* MnCo<sub>2</sub>Ni (Pmm2), point defect V<sub>Co</sub> (q = 0) (next to 6 Co, 4 Mn and 2 Ni), 32 atoms per supercell: DFT-PBE density of electronic states g(E) within roughly 0.4 eV on either side of the Fermi level 1.426 states/eV per atom, spin polarization near the Fermi level -4.89 %, cell spin magnetic moment 46.33 μB, highest spin moment of any atom 2.513 μB
* W3MoSi8 (P2/m), neutral W vacancy (site 2 of 2), 24-atom cell: DFT (r2SCAN) density of electronic states g(E) within roughly 0.4 eV on either side of the Fermi level 0.090 states/eV per atom
* TaC (tantalum carbide) (F-43m): BLYP density of electronic states g(E) within roughly 0.4 eV on either side of the Fermi level 0.391 states/eV per atom
* Ca<sub>2</sub>Pb<sub>3</sub>Sb<sub>3</sub> (P-4m2): DFT-PBE density of electronic states g(E) within roughly 0.4 eV on either side of the Fermi level 0.566 states/eV per atom
* La2ScS3 (Immm): AM05 density of electronic states g(E) within roughly 0.4 eV on either side of the Fermi level 0.561 states/eV per atom
* CdCoBr<sub>4</sub>, 2D form: DFT (LDA) density of electronic states g(E) within roughly 0.4 eV on either side of the Fermi level 0.643 states/eV per atom, spin polarization near the Fermi level -92.36 %, highest spin moment of any atom 2.431 μB
* HfTiN (Cmmm): optB88-vdW density of electronic states g(E) within roughly 0.4 eV on either side of the Fermi level 0.488 states/eV per atom
* ScV4N5 (P4/mmm), neutral N vacancy (3-fold site), 30-atom cell: DFT-PBE density of electronic states g(E) within roughly 0.4 eV on either side of the Fermi level 0.631 states/eV per atom, spin polarization near the Fermi level 0.59 %, cell spin magnetic moment 0.786 μB, highest spin moment of any atom 0.345 μB
* TiO (titanium monoxide) (P-62m): rev-vdW-DF2 (remark: doubtful) density of electronic states g(E) within roughly 0.4 eV on either side of the Fermi level 0.182 states/eV per atom
* TaW<sub>2</sub>N<sub>3</sub> (P-6m2), point defect S<sub>N</sub> (next to 6 W), 1-in-12 replacement: DFT-PBE density of electronic states g(E) within roughly 0.4 eV on either side of the Fermi level 0.410 states/eV per atom
* TaNbAsP (Imm2), Zr substituting for Nb, 1 in 9: DFT-PBEsol density of electronic states g(E) within roughly 0.4 eV on either side of the Fermi level 0.252 states/eV per atom
* ordered Cd<sub>0.75</sub>Mg<sub>0.25</sub>Se (R-3m), point defect V<sub>Se</sub> (q = 0) (next to 6 Cd), 32 atoms per supercell: DFT (r2SCAN) density of electronic states g(E) within roughly 0.4 eV on either side of the Fermi level 0.120 states/eV per atom
* ZrN (zirconium nitride) (I4/mmm), -0.75% biaxial strain in the (001) plane: DFT-PBE density of electronic states g(E) within roughly 0.4 eV on either side of the Fermi level 0.320 states/eV per atom
* RhSb<sub>2</sub>Se<sub>8</sub> (P-1): DFT-PBEsol density of electronic states g(E) within roughly 0.4 eV on either side of the Fermi level 0.352 states/eV per atom
* inverse Heusler Mn<sub>2</sub>RuSi (F-43m), point defect V<sub>Mn</sub> (q = 0) (next to 4 Mn and 4 Si), 32 atoms per supercell: DFT-PBEsol (remark: doubtful) density of electronic states g(E) within roughly 0.4 eV on either side of the Fermi level 0.550 states/eV per atom, spin polarization near the Fermi level 69.42 %, cell spin magnetic moment 15.2 μB, highest spin moment of any atom 2.661 μB
* SnGe (Pmma), In substituting for Sn, 25% In: DFT-PBEsol density of electronic states g(E) within roughly 0.4 eV on either side of the Fermi level 0.174 states/eV per atom